DFT results

C1 Cr2 N3 Ti2 in Cmm2, +0.5% uniaxial strain along [001] by HSE -> maximum site-projected spin moment 2.690 μ_B
β-O in R-3m by HSE06+D3(BJ) -> maximum site-projected spin moment 0.833 μ_B
VMoS2Te2 in R3m by HSE06+D3(BJ) -> maximum site-projected spin moment 1.233 μ_B
lithium ytterbium gadolinium fluoride Li2YbGdF8 in I-4 by r2SCAN0 (remark: 4f moments left out) -> maximum site-projected spin moment 6.804 μ_B
Pt2Re2Se5Te3 in P3m1 by rev-vdW-DF2 (remark: doubtful) -> maximum site-projected spin moment 0.403 μ_B
FeSi4O4 in Cmmm by HSE -> maximum site-projected spin moment 2.642 μ_B
Ag2 Ge1 Mn1 S4 in I-4, spins 120° spiral by rVV10 -> maximum site-projected spin moment 4.103 μ_B, energy relative to the ferromagnetically initialized state -19.02 meV per Mn atom
potassium rhodium fluoride KRhF6 in R-3, -2% biaxial strain in the (10-10) plane by HSE -> maximum site-projected spin moment 1.356 μ_B
rubidium nickel fluoride RbNiF3 in Pm-3m, on the lattice of KNiF3 by r²SCAN -> maximum site-projected spin moment 1.699 μ_B
NaMoIn2F6 in Fm-3m by r²SCAN -> maximum site-projected spin moment 2.559 μ_B
strontium lanthanum vanadium oxide SrLaVO4 in I4mm by HISS -> maximum site-projected spin moment 1.603 μ_B
Cs2LiCrH6 in P-3m1, on the lattice of Rb2LiCrH6 by CAM-B3LYP -> maximum site-projected spin moment 2.958 μ_B
barium nickel oxide Ba6Ni5O15 in R32, -1% biaxial strain in the (10-10) plane by HSE -> maximum site-projected spin moment 1.697 μ_B
calcium cobalt iodide Ca2CoI6 in P-31m, at 1 GPa by HSE -> maximum site-projected spin moment 2.600 μ_B
Ca2YFe3O8 in P4/mmm by HSE -> maximum site-projected spin moment 4.270 μ_B
K3NiO2 in P42/mnm, -2% biaxial strain in the (110) plane by HSE -> maximum site-projected spin moment 0.932 μ_B
Ni2CoGaO6 in R3, +2% biaxial strain in the (0001) plane by GGA-PBEsol -> maximum site-projected spin moment 1.106 μ_B, energy relative to the unstrained structure 8.257 meV atom⁻¹, ⟨σ∥⟩ (tension positive) 7.561 GPa
barium strontium manganese oxide BaSrMnO4 in I4mm by r²SCAN -> maximum site-projected spin moment 2.580 μ_B
ordered Ba1.5Sr0.5NiPO6 in P-4m2 by HSE -> maximum site-projected spin moment 1.771 μ_B
magnesium chromium tantalum nitride Mg2CrTaN4 in P2/m, +0.75% uniaxial strain along [100] by GGA-PBEsol -> maximum site-projected spin moment 2.424 μ_B, energy relative to the unstrained structure 0.660 meV atom⁻¹, σ_uniaxial (tensile > 0) 3.036 GPa
delta-Gd6UO12 by r²SCAN -> maximum site-projected spin moment 6.748 μ_B
fluorite AmO2, +2.25% biaxial strain in the (001) plane by r²SCAN -> maximum site-projected spin moment 5.378 μ_B, energy relative to the unstrained structure 14.95 meV atom⁻¹, ⟨σ∥⟩ (tension positive) 8.320 GPa
Co4 N12 O1 P6 in I-43m by GGA-PBEsol (remark: not the ground state) -> maximum site-projected spin moment 2.466 μ_B
manganese aluminum titanium oxide MnAl2TiO6 in R3, +1% biaxial strain in the (0001) plane by GGA-PBEsol (remark: not the ground state) -> maximum site-projected spin moment 4.057 μ_B, energy relative to the unstrained structure 2.699 meV atom⁻¹, ⟨σ∥⟩ (tension positive) 4.523 GPa